Simulation summary

Crystal	Case	Functional	Remark	Result
pristine (100) surface of TiN	reaction Ru(chd)(CO)3 → C9H7O3Ru* + H* (by C-H scission, on the surface's metal atoms; Ru(chd)(CO)3 = tricarbonyl(1,3-cyclohexadiene)ruthenium) at a full inhibitor layer of aniline (bound by aniline → C6H6N* + ½ H2; 4.5 per nm²), less one molecule per cell,, cell footprint 1.78 nm², gas pressure set to 10 Pa	transition-state theory on rev-vdW-DF2//r²SCAN+rVV10	not checked against measurements; from a constrained structure, not a true saddle; with estimated vibrations	log k (base 10, k in s⁻¹) for the surface reaction from the adsorbed state at 250 °C -10.6
amorphous HfO<sub>2</sub> with 6.7×10¹⁴ OH/cm²	reaction HfCl4 → HfCl3* + Cl* at a full inhibitor layer of 1,2-ethanedithiol (bound by ethanedithiol + OH* → C2H5S2* + H2O; 3.3 per nm²), less one molecule per cell,, cell footprint 1.19 nm², gas pressure set to 10 Pa	transition-state theory on HSE06-D3(BJ)//r²SCAN+rVV10	not checked against measurements; from a constrained structure, not a true saddle; one patch of a glass that a learned potential made; the inhibitors move aside, over an unknown barrier; the top may be a constrained point on the way into the layer; with estimated vibrations	log k (base 10, k in s⁻¹) for the surface reaction from the adsorbed state at 250 °C 8.3
bare W(110)	H2 adsorbed on a full inhibitor layer of ethanethiol (bound by EtSH → C2H5S* + ½ H2; 6.1 per nm²), 1.48 nm² cell	r²SCAN+rVV10	-	change in the surface-normal dipole moment per cell on adsorption, positive if its positive end is on the vacuum side 0.00 e Å; work-function shift on adsorption 0.00 eV; shift in the adsorption energy due to zero-point vibrations 0.02 eV; entropy change on adsorption (harmonic approximation, 250 °C, 1 bar) -37 J/(mol K)
bare Cu(111)	(cyclopentadienyl)trimethoxohafnium adsorbed on a full inhibitor layer of acetylacetone (enol) (bound by Hacac → C5H7O2* + ½ H2; 2.7 per nm²), less one molecule per cell,, 1.48 nm² cell, gas at 10 Pa	transition-state theory on optB88-vdW//r²SCAN+rVV10	not checked against measurements; the inhibitors move aside, over an unknown barrier; with estimated vibrations	log10 θ<sub>mol</sub>,eq (fractional, non-reactive) at 250 °C -9.3
amorphous SiO<sub>2</sub> with 4.1 OH/nm² after O-H* + Ru(cymene)(chd) → O-Ru(cymene)(chd·H)*	reaction Ru(cymene)(chd·H)* + H2 → RuH(cymene)* + chd·H2, cell footprint 1.45 nm², gas pressure set to 10 Pa	transition-state theory on ωB97M-V//r²SCAN+rVV10	not checked against measurements; a higher saddle may lie on the way; a lower path may exist; a structure isn't fully relaxed; one patch of a glass that a learned potential made; the precursor's own reaction is doubtful; the slab has a lower form; with estimated vibrations	log k (base 10, k in s⁻¹) for the surface reaction from the adsorbed state at 250 °C -4.7
bare Ru(0001)	tricarbonyl(trimethylenemethane)ruthenium adsorbed on a full inhibitor layer of (3-aminopropyl)triethoxysilane (bound by APTES → SiC9H22NO3* + ½ H2; 1.3 per nm²), 1.57 nm² cell	r²SCAN+rVV10	not checked against measurements; it binds more strongly between the inhibitors	energy of molecular adsorption, with negative values meaning bound -0.61 eV